First-principles data

NaSn₂IBr₄ (No. 12) | r2SCAN+rVV10 | minimum Na–Br interatomic distance: 2.91 angstrom | minimum Sn–Br interatomic distance: 2.91 angstrom | minimum Sn–I interatomic distance: 3.35 angstrom
Sc₃PtCu₂ (No. 164) | DFT (r2SCAN) | minimum Sc–Cu interatomic distance: 2.75 angstrom | minimum Sc–Pt interatomic distance: 2.80 angstrom
AcPaS₄ (No. 123) | r2SCAN+rVV10 | minimum Pa–S interatomic distance: 2.80 angstrom | minimum Ac–S interatomic distance: 3.00 angstrom
YRh₂Zn₃ (No. 191) | DFT (r2SCAN) | minimum Rh–Zn interatomic distance: 2.57 angstrom | minimum Y–Rh interatomic distance: 3.03 angstrom
FeC₄O₄·2H₂O (No. 148) | r2SCAN+U+rVV10 | minimum H–O interatomic distance: 0.98 angstrom | minimum C–O interatomic distance: 1.25 angstrom | minimum Fe–O interatomic distance: 2.06 angstrom
PdAu₁₄Sb (No. 38) | DFT (r2SCAN) | closest Au–Au contact distance: 2.84 angstrom | minimum Pd–Sb interatomic distance: 2.87 angstrom
BaLuFe4O7 (P21) | r2SCAN+U | minimum Fe–O interatomic distance: 1.88 angstrom | minimum Lu–O interatomic distance: 2.19 angstrom | minimum Ba–O interatomic distance: 2.72 angstrom
KCrS₃ (No. 71) | r2SCAN+rVV10 | minimum Cr–S interatomic distance: 2.04 angstrom | minimum K–S interatomic distance: 3.39 angstrom
HfTi₂Al (No. 123) | DFT (r2SCAN) | minimum Hf–Ti interatomic distance: 2.93 angstrom | minimum Ti–Al interatomic distance: 2.93 angstrom
FrK₂CoO₂ (No. 139) | DFT (r2SCAN) | minimum Co–O interatomic distance: 1.74 angstrom | minimum K–O interatomic distance: 2.73 angstrom | minimum Fr–O interatomic distance: 3.24 angstrom
HfAu₄Ga (No. 65) | DFT (r2SCAN) | closest Au–Au contact distance: 2.84 angstrom | minimum Au–Ga interatomic distance: 2.85 angstrom | minimum Hf–Au interatomic distance: 2.85 angstrom
elpasolite-type K2LiFeF6 (Fm-3m) | r2SCAN+U | minimum Fe–F interatomic distance: 1.94 angstrom | minimum Li–F interatomic distance: 2.05 angstrom | minimum K–F interatomic distance: 2.82 angstrom
CsPaV₂O₈ (No. 164) | DFT (r2SCAN) | minimum V–O interatomic distance: 1.61 angstrom | minimum Pa–O interatomic distance: 2.16 angstrom | minimum Cs–O interatomic distance: 3.34 angstrom
Ba₂CeZnS₅ (No. 36) | r2SCAN+rVV10 | minimum Zn–S interatomic distance: 2.26 angstrom | minimum Ce–S interatomic distance: 2.63 angstrom | minimum Ba–S interatomic distance: 3.06 angstrom
Sc₂MnPd₉ (No. 123) | DFT (r2SCAN) | minimum Mn–Pd interatomic distance: 2.77 angstrom | closest Pd–Pd contact distance: 2.77 angstrom | minimum Sc–Pd interatomic distance: 2.79 angstrom
Y₂RuCu (No. 225) | DFT (r2SCAN) | minimum Y–Cu interatomic distance: 2.96 angstrom | minimum Y–Ru interatomic distance: 2.96 angstrom
LaBi₂Sb (No. 123) | r2SCAN+rVV10 | closest Bi–Bi contact distance: 3.39 angstrom | minimum La–Sb interatomic distance: 3.39 angstrom
Hg2Ta2O7 (Fd-3m) | DFT (r2SCAN) | minimum Ta–O interatomic distance: 1.97 angstrom | minimum Hg–O interatomic distance: 2.27 angstrom
Y₆Sb₂Te₃S (No. 12) | r2SCAN+rVV10 | minimum Y–S interatomic distance: 2.72 angstrom | minimum Y–Sb interatomic distance: 3.00 angstrom | minimum Y–Te interatomic distance: 3.05 angstrom
La₈Si₃Te₄S (No. 166) | r2SCAN+rVV10 | minimum La–Si interatomic distance: 3.04 angstrom | minimum La–S interatomic distance: 3.06 angstrom | minimum La–Te interatomic distance: 3.27 angstrom
Ba2CuF6 (C2/m) | r2SCAN+U | minimum Cu–F interatomic distance: 1.92 angstrom | minimum Ba–F interatomic distance: 2.71 angstrom
LuTiGe (No. 129) | DFT (r2SCAN) | minimum Ti–Ge interatomic distance: 2.75 angstrom | minimum Lu–Ge interatomic distance: 2.91 angstrom
Y₂ScCu₂ (No. 127) | DFT (r2SCAN) | closest Cu–Cu contact distance: 2.72 angstrom | minimum Y–Cu interatomic distance: 2.94 angstrom | minimum Sc–Cu interatomic distance: 3.05 angstrom
C₈H₁₆N₂O₂S₂ (No. 14) | r2SCAN+rVV10 | minimum H–O interatomic distance: 0.99 angstrom | minimum H–N interatomic distance: 1.02 angstrom | minimum C–H interatomic distance: 1.09 angstrom | minimum C–N interatomic distance: 1.32 angstrom | minimum C–S interatomic distance: 1.67 angstrom
Cs₂Ni₂RhS₄ (No. 69) | r2SCAN+rVV10 | minimum Ni–S interatomic distance: 2.21 angstrom | minimum Rh–S interatomic distance: 2.33 angstrom | minimum Cs–S interatomic distance: 3.41 angstrom
Li2AgNiF6 (P1) | r2SCAN+U | minimum Li–F interatomic distance: 1.86 angstrom | minimum Ni–F interatomic distance: 1.99 angstrom | minimum Ag–F interatomic distance: 2.10 angstrom
NaAg₂ThCl₈ (No. 10) | r2SCAN+rVV10 | minimum Ag–Cl interatomic distance: 2.51 angstrom | minimum Th–Cl interatomic distance: 2.66 angstrom | minimum Na–Cl interatomic distance: 2.72 angstrom
PdCuAg₂ (No. 123) | DFT (r2SCAN) | closest Ag–Ag contact distance: 2.76 angstrom | minimum Pd–Cu interatomic distance: 2.76 angstrom
MnFe3Ir12 (P4/mmm) | DFT (r2SCAN) | minimum Fe–Ir interatomic distance: 2.69 angstrom | closest Ir–Ir contact distance: 2.69 angstrom | minimum Mn–Ir interatomic distance: 2.69 angstrom
Ag4Sb3S8 (R-3m) | DFT (r2SCAN) | minimum Ag–S interatomic distance: 2.41 angstrom | minimum Sb–S interatomic distance: 2.68 angstrom | closest Ag–Ag contact distance: 2.74 angstrom
NaMgNpBr₆ (No. 163) | r2SCAN+U | minimum Mg–Br interatomic distance: 2.69 angstrom | minimum Np–Br interatomic distance: 2.91 angstrom | minimum Na–Br interatomic distance: 3.03 angstrom
SrGaSn (No. 187) | DFT (r2SCAN) | minimum Ga–Sn interatomic distance: 2.63 angstrom | minimum Sr–Sn interatomic distance: 3.55 angstrom